Relaxed structures from a DFT study of the aqueous equilibrium [Ba(NO3)(H2O)8]⁺ ⇌ [Ba(NO3)(OH)(H2O)7] + H⁺; ligand, in any protonation state: nitrate

They can include metastable forms and fragments. Learned potentials proposed many of the starting structures.

A dissolved species (1 Ba, 14 H, 1 N and 10 O atoms, charge +1, singlet), relaxed in B3LYP-D4 in a continuum of water:
26
pbc="F F F"
Ba -0.024 0.011 0.025
O 2.818 0.367 -0.517
N 3.242 -0.762 -0.157
O 2.418 -1.596 0.298
O 4.446 -1.046 -0.251
O -2.426 -0.688 -1.296
O -0.254 1.87 -2.073
O 0.459 -0.095 2.794
O -2.238 1.331 1.165
O -0.853 -2.474 1.071
O 0.945 2.511 0.958
O 0.565 -1.474 -2.303
H -2.461 -1.416 -1.935
H -0.288 -2.994 1.663
H -2.172 1.873 1.967
H -0.777 1.757 -2.881
H 1.219 -2.19 -2.298
H 0.202 -0.787 3.423
H 1.818 2.816 0.664
H -2.934 1.753 0.637
H -0.067 -1.716 -2.997
H -1.318 -3.131 0.53
H -0.159 2.829 -1.967
H 0.398 3.311 0.976
H 0.724 0.659 3.342
H -3.282 -0.717 -0.84

A dissolved species (1 Ba, 16 H, 1 N and 11 O atoms, charge +1, singlet), relaxed in B3LYP-D4 in a continuum of water:
29
pbc="F F F"
Ba -0.24 -0.147 0.093
O 1.85 1.722 0.757
N 2.608 2.455 0.078
O 3.512 3.103 0.626
O 2.445 2.526 -1.171
O -0.369 2.191 -1.576
O -0.63 -2.505 -1.435
O -2.017 -1.803 1.534
O 1.743 -2.041 0.816
O -2.675 -0.056 -1.362
O -1.738 1.869 1.402
O 0.303 0.006 2.893
O 1.86 -0.21 -1.86
H 2.196 0.708 -1.875
H -2.075 -1.809 2.502
H -1.984 1.78 2.336
H 2.21 -2.58 0.159
H -3.254 -0.824 -1.478
H 0.327 -0.791 3.445
H -0.637 2.111 -2.504
H -1.086 -2.505 -2.291
H 0.573 2.453 -1.608
H 1.1 0.5 3.142
H 1.698 -2.599 1.607
H -2.767 0.45 -2.184
H 1.672 -0.424 -2.786
H -2.487 2.326 0.989
H -2.191 -2.72 1.269
H 0.056 -3.186 -1.519

A dissolved species (1 Ba, 12 H, 1 N and 9 O atoms, charge +1, singlet), relaxed in B3LYP-D4 in a continuum of water:
23
pbc="F F F"
Ba -0.016 0.152 -0.02
O 1.966 -1.649 1.095
N 2.281 -2.247 0.033
O 1.706 -1.909 -1.038
O 3.131 -3.146 0.038
O -2.31 1.71 0.146
O -1.452 -0.934 -2.172
O -0.073 0.648 2.726
O -1.568 -1.935 0.998
O 2.16 1.842 0.408
O 0.482 1.73 -2.256
H -2.417 2.62 -0.174
H 0.084 1.616 -3.132
H 2.701 1.848 1.213
H -1.238 -1.798 -2.557
H -0.82 1.032 3.211
H -1.436 -2.349 1.865
H -2.416 -0.859 -2.251
H 2.745 2.177 -0.289
H 1.122 2.451 -2.358
H -1.932 -2.639 0.438
H 0.389 0.096 3.376
H -3.09 1.543 0.697

A dissolved species (1 Ba, 10 H, 1 N and 8 O atoms, charge +1, singlet), relaxed in B3LYP-D4 in a continuum of water:
20
pbc="F F F"
Ba -0.027 -0.062 -0.095
O -2.076 -1.153 -1.772
N -1.582 -0.852 -2.893
O -0.474 -0.25 -2.913
O -2.168 -1.14 -3.941
O -1.895 -1.032 1.679
O 1.462 -2.336 0.35
O 2.167 1.177 -1.205
O -1.256 2.384 0.184
O 1.238 0.736 2.23
H 1.179 1.602 2.663
H -0.922 3.244 -0.119
H 2.916 1.581 -0.739
H -2.709 -1.511 1.458
H 2.398 -2.467 0.129
H 2.37 1.277 -2.148
H 1.249 -3.043 0.98
H 1.954 0.271 2.689
H -1.862 -1.021 2.648
H -1.962 2.595 0.815

A dissolved species (1 Ba, 14 H, 1 N and 10 O atoms, charge +1, singlet), relaxed in B3LYP-D4 in a continuum of water:
26
pbc="F F F"
Ba -0.049 0.012 0.013
O 2.806 0.359 -0.452
N 3.217 -0.776 -0.094
O 2.378 -1.613 0.329
O 4.421 -1.063 -0.158
O -2.434 -0.68 -1.346
O -0.284 1.86 -2.093
O 0.453 -0.084 2.792
O -2.25 1.322 1.187
O -0.946 -2.434 1.091
O 0.866 2.528 0.952
O 0.586 -1.465 -2.308
H -2.451 -1.405 -1.99
H -0.457 -2.903 1.785
H -2.161 1.864 1.985
H -0.839 1.758 -2.882
H 1.196 -2.218 -2.262
H 0.738 -0.887 3.254
H 1.728 2.878 0.678
H -2.945 1.756 0.668
H -0.044 -1.697 -3.007
H -1.338 -3.134 0.547
H -0.155 2.816 -1.998
H 0.289 3.306 1.003
H 0.964 0.632 3.201
H -3.291 -0.732 -0.895

A dissolved species (1 Ba, 14 H, 1 N and 10 O atoms, charge +1, singlet), relaxed in B3LYP-D4 in a continuum of water:
26
pbc="F F F"
Ba -0.016 0 0.028
O 2.832 0.347 -0.513
N 3.251 -0.778 -0.138
O 2.424 -1.604 0.326
O 4.454 -1.067 -0.225
O -2.406 -0.706 -1.306
O -0.28 1.869 -2.057
O 0.444 -0.1 2.806
O -2.225 1.339 1.158
O -0.863 -2.479 1.073
O 0.974 2.492 0.962
O 0.597 -1.453 -2.312
H -2.439 -1.429 -1.952
H -0.284 -3.038 1.613
H -2.147 1.892 1.95
H -0.832 1.757 -2.847
H 1.284 -2.137 -2.334
H 0.077 -0.738 3.437
H 1.844 2.796 0.659
H -2.909 1.769 0.622
H -0.027 -1.703 -3.011
H -1.39 -3.103 0.55
H -0.183 2.828 -1.953
H 0.428 3.293 0.989
H 0.661 0.682 3.337
H -3.268 -0.73 -0.863

A dissolved species (1 Ba, 16 H, 1 N and 11 O atoms, charge +1, singlet), relaxed in B3LYP-D4 in a continuum of water:
29
pbc="F F F"
Ba -0.244 -0.162 0.113
O 1.853 1.729 0.729
N 2.594 2.463 0.033
O 3.506 3.117 0.56
O 2.405 2.531 -1.213
O -0.409 2.159 -1.568
O -0.604 -2.496 -1.472
O -2.006 -1.864 1.522
O 1.721 -2.055 0.872
O -2.703 -0.102 -1.294
O -1.644 1.924 1.417
O 0.232 -0.063 2.931
O 1.851 -0.229 -1.838
H 2.169 0.693 -1.892
H -1.942 -1.983 2.482
H -2.048 1.842 2.294
H 2.164 -2.629 0.228
H -3.198 -0.898 -1.543
H 0.632 -0.837 3.357
H -0.694 2.071 -2.49
H -1.016 -2.461 -2.35
H 0.531 2.427 -1.618
H 0.758 0.687 3.251
H 1.662 -2.589 1.68
H -2.879 0.533 -2.006
H 1.676 -0.491 -2.754
H -2.194 2.568 0.947
H -2.274 -2.731 1.181
H 0.102 -3.155 -1.558

A dissolved species (1 Ba, 16 H, 1 N and 11 O atoms, charge +1, singlet), relaxed in B3LYP-D4 in a continuum of water:
29
pbc="F F F"
Ba -0.238 -0.156 0.11
O 1.849 1.724 0.757
N 2.599 2.46 0.072
O 3.508 3.108 0.612
O 2.422 2.535 -1.175
O -0.392 2.177 -1.563
O -0.611 -2.495 -1.46
O -1.997 -1.819 1.561
O 1.744 -2.058 0.815
O -2.685 -0.093 -1.324
O -1.702 1.91 1.381
O 0.28 -0.026 2.909
O 1.854 -0.21 -1.852
H 2.181 0.71 -1.878
H -1.982 -1.898 2.527
H -2.053 1.826 2.281
H 2.191 -2.613 0.158
H -3.171 -0.892 -1.582
H 0.21 -0.813 3.471
H -0.663 2.089 -2.489
H -1.014 -2.454 -2.341
H 0.549 2.446 -1.6
H 1.096 0.409 3.2
H 1.712 -2.602 1.618
H -2.839 0.535 -2.047
H 1.66 -0.435 -2.774
H -2.335 2.478 0.916
H -2.274 -2.693 1.244
H 0.101 -3.148 -1.545

A dissolved species with 12 outer waters (1 Ba, 38 H, 1 N and 22 O atoms, charge +1, singlet), relaxed in B3LYP-D4 in a continuum of water:
62
pbc="F F F"
Ba 0.077 -0.77 0.466
O 2.979 -0.285 0.827
N 3.414 -1.255 0.167
O 2.616 -2.155 -0.191
O 4.622 -1.322 -0.142
O -2.036 -0.691 -1.485
O 1.043 0.347 -1.997
O 0.868 -0.973 3.172
O -2.052 1.001 1.302
O -2.1 -2.18 1.76
O 0.929 1.975 0.785
O -0.097 -3.355 -0.785
H -1.947 -1.425 -2.134
H -2.931 -1.836 1.367
H -2.001 1.203 2.266
H 0.314 0.916 -2.33
H 0.777 -3.739 -0.956
H 0.096 -1.21 3.727
H 1.692 2.126 0.178
H -1.931 1.858 0.835
H -0.518 -3.256 -1.676
H -2.067 -3.144 1.544
H 1.779 0.974 -1.786
H 0.213 2.558 0.453
H 1.065 -0.039 3.421
H -2.899 -0.794 -1.031
O -1.35 3.169 -0.261
H -1.413 2.777 -1.167
H -1.725 4.06 -0.314
O -1.654 -1.408 4.301
H -1.938 -1.779 3.425
H -2.013 -1.993 4.984
O 1.163 -1.596 -3.899
H 1.231 -1.167 -4.765
H 1.205 -0.858 -3.239
O -1.339 1.689 -2.547
H -1.759 0.841 -2.252
H -1.727 1.904 -3.408
O -1.635 -4.76 0.992
H -2.35 -5.231 0.538
H -1.074 -4.381 0.273
O 2.874 2.189 -1.159
H 3.814 1.934 -1.003
H 2.885 3.027 -1.677
O 1.019 1.792 3.556
H 0.064 1.767 3.783
H 1.038 1.964 2.587
O -1.196 -2.687 -3.177
H -0.369 -2.312 -3.586
H -1.595 -3.275 -3.835
O -4.018 -0.644 0.461
H -3.474 0.103 0.819
H -4.947 -0.402 0.587
O 5.452 1.343 -0.633
H 6.022 1.326 -1.417
H 5.283 0.399 -0.424
O -1.723 1.304 4.017
H -1.782 0.348 4.26
H -2.371 1.765 4.57
O 2.819 4.539 -2.624
H 2.249 4.454 -3.405
H 2.428 5.27 -2.119

A dissolved species with 12 outer waters (1 Ba, 40 H, 1 N and 23 O atoms, charge +1, singlet), relaxed in B3LYP-D4 in a continuum of water:
65
pbc="F F F"
Ba -0.062 0.251 0.039
O 2.319 1.839 0.544
N 2.49 3.038 0.877
O 3.164 3.306 1.891
O 1.985 3.953 0.191
O 0.125 2.706 -1.536
O -0.303 -1.959 -1.759
O -1.915 -1.486 1.395
O 1.415 -1.985 1.032
O -2.266 0.561 -1.815
O -2.072 2.046 1.107
O 0.53 0.461 2.85
O 2.26 0.26 -1.761
H 2.659 1.002 -1.273
H -1.439 -1.887 2.155
H -2.867 1.497 1.304
H 1.501 -2.715 0.38
H -3.071 0.03 -1.583
H 1.491 0.585 3.052
H 0.484 2.45 -2.415
H -0.407 -1.628 -2.676
H 0.824 3.225 -1.084
H 0.079 1.267 3.2
H 0.972 -2.343 1.828
H -2.547 1.498 -1.788
H 1.959 0.652 -2.614
H -2.339 2.64 0.372
H -2.168 -2.218 0.787
H 0.487 -2.547 -1.739
O 1.015 1.479 -3.871
H 0.298 0.828 -4.08
H 1.355 1.804 -4.717
O 3.238 0.785 3.333
H 3.344 1.644 2.878
H 3.588 0.121 2.695
O -2.554 -3.074 -0.744
H -2.612 -4.034 -0.852
H -1.727 -2.784 -1.208
O -4.378 -0.98 -1.04
H -3.855 -1.806 -0.942
H -4.442 -0.618 -0.131
O 4.044 -1.794 -1.34
H 4.193 -1.621 -0.386
H 3.465 -1.043 -1.615
O -2.473 3.33 -1.324
H -1.498 3.315 -1.5
H -2.813 4.161 -1.685
O 1.918 -3.479 -1.228
H 2.109 -4.409 -1.419
H 2.772 -2.981 -1.333
O -4.033 0.153 1.528
H -4.603 0.087 2.309
H -3.308 -0.512 1.653
O -0.955 -0.38 -3.97
H -1.504 -0.593 -4.739
H -1.564 0.011 -3.289
O -0.115 -2.112 3.368
H -0.143 -2.434 4.281
H 0.111 -1.148 3.408
O -0.816 2.791 3.407
H -1.363 2.641 2.596
H -1.447 2.811 4.142
O 3.976 -1.211 1.488
H 4.443 -1.91 1.971
H 3.043 -1.537 1.395

A dissolved species (1 Ba, 15 H, 1 N and 11 O atoms, singlet), relaxed in B3LYP-D4 in a continuum of water:
28
pbc="F F F"
Ba -0.293 -0.209 -0.136
O -2.867 -0.775 -0.997
N -3.512 -1.162 -2.008
O -4.751 -1.115 -2.007
O -2.894 -1.594 -3.01
O -0.151 -1.534 -2.581
O 0.337 -2.811 0.59
O -0.884 2.404 0.901
O 2.557 -0.018 -0.408
O 0.587 2.015 -1.724
O 1.759 2.285 0.653
O 1.094 0.446 2.435
O -1.56 -0.554 2.376
H 3.118 -0.545 0.18
H -0.759 -0.288 2.866
H 0.101 2.581 0.929
H 1.85 -0.109 2.679
H -1.087 -1.597 -2.88
H 0.573 -3.093 1.488
H 1.15 2.307 -0.949
H 2.346 3.021 0.872
H -1.185 2.462 1.82
H 1.478 1.215 1.914
H -1.844 -1.391 2.774
H 1.209 1.837 -2.444
H 2.501 0.889 0.014
H 0.35 -1.221 -3.35
H 0.776 -3.447 0.004

A dissolved species (1 Ba, 13 H, 1 N and 10 O atoms, singlet), relaxed in B3LYP-D4 in a continuum of water:
25
pbc="F F F"
Ba -0.04 0.304 -0.3
O -0.376 0.592 -3.037
N -1.25 0.223 -3.868
O -0.923 -0.039 -5.035
O -2.446 0.127 -3.506
O -0.507 1.932 1.984
O -2.685 0.91 -0.842
O -0.353 -1.187 2.096
O -0.74 -2.177 -1.278
O 2.086 2.08 0.338
O 1.683 0.486 2.426
O 2.382 -1.057 0.376
H -0.699 -3.035 -0.828
H 0.446 -0.693 2.447
H 2.955 1.992 -0.081
H -3.474 0.59 -0.379
H 2.201 0.551 3.241
H 2.356 -2.007 0.565
H -1.249 1.73 2.573
H 0.294 1.496 2.398
H 2.314 -0.601 1.266
H 2.155 1.6 1.215
H -0.11 -2.125 2.116
H -1.222 -2.342 -2.103
H -2.798 0.65 -1.784

A dissolved species (1 Ba, 13 H, 1 N and 10 O atoms, singlet), relaxed in B3LYP-D4 in a continuum of water:
25
pbc="F F F"
Ba -0.032 -0.047 -0.366
O -0.4 0.673 -3.003
N -1.296 1.01 -3.821
O -0.986 1.347 -4.974
O -2.498 1.003 -3.463
O -0.483 1.997 1.556
O -2.748 0.252 -0.803
O -0.527 -1.058 2.252
O -0.414 -2.622 -1.267
O 2.171 1.699 0.045
O 1.591 0.545 2.367
O 2.277 -1.386 0.67
H 0.027 -3.424 -0.946
H -0.342 -1.987 2.455
H 3.043 1.477 -0.313
H -3.346 0.816 -0.289
H 2.074 0.736 3.183
H 2.19 -2.28 1.032
H -1.259 1.954 2.134
H 0.271 1.603 2.085
H 2.204 -0.769 1.455
H 2.179 1.386 0.997
H 0.287 -0.549 2.539
H -1.166 -2.938 -1.792
H -2.816 0.564 -1.734

A dissolved species with 12 outer waters (1 Ba, 39 H, 1 N and 23 O atoms, singlet), relaxed in B3LYP-D4 in a continuum of water:
64
pbc="F F F"
Ba -0.382 0.645 0.343
O -3.088 0.944 -0.318
N -3.928 0.305 -0.999
O -5.008 -0.047 -0.477
O -3.685 0.023 -2.19
O -0.931 -0.659 -2.061
O 0.826 -1.867 0.822
O -0.631 2.845 2.145
O 2.27 1.222 -0.717
O 0.016 3.27 -0.843
O 1.835 3.069 1.166
O 1.826 0.751 2.321
O -1.847 -0.49 2.424
H 2.852 0.476 -0.456
H -1.415 -1.284 2.808
H 0.319 3.103 1.969
H 2.563 0.239 1.951
H -1.831 -0.429 -2.365
H 0.569 -2.205 1.71
H 0.744 3.417 -0.181
H 2.455 3.77 1.407
H -0.693 2.469 3.053
H 1.976 1.706 2.009
H -2.816 -0.678 2.36
H 0.476 3.151 -1.696
H 2.362 1.947 -0.037
H -0.31 -0.504 -2.821
H 0.522 -2.519 0.146
O 0.087 -3.185 -1.477
H 0.961 -2.975 -1.895
H -0.458 -2.398 -1.71
O 0.995 -0.278 -3.903
H 1.249 0.666 -3.774
H 0.805 -0.398 -4.863
O -0.99 -5.501 -2.503
H -0.609 -4.677 -2.114
H -1.257 -6.033 -1.739
O 3.319 -1.24 -0.073
H 4.075 -1.587 0.423
H 2.506 -1.553 0.397
O -4.545 -0.88 2.188
H -4.778 -0.522 1.304
H -5.019 -0.316 2.818
O -1.182 1.36 4.428
H -0.368 0.907 4.735
H -1.55 0.718 3.779
O 1.623 2.268 -3.082
H 2.019 1.882 -2.257
H 2.333 2.773 -3.506
O 1.121 -0.228 4.707
H 1.85 -0.27 5.344
H 1.492 0.19 3.885
O -0.035 -2.344 3.405
H 0.43 -1.7 3.994
H -0.109 -3.171 3.904
O -2.866 4.137 1.221
H -2.034 3.732 1.564
H -2.744 5.089 1.344
O 0.42 -0.745 -6.564
H 1.178 -0.604 -7.154
H -0.269 -0.157 -6.912
O 2.44 -2.256 -2.572
H 2.844 -1.866 -1.767
H 2.018 -1.506 -3.051
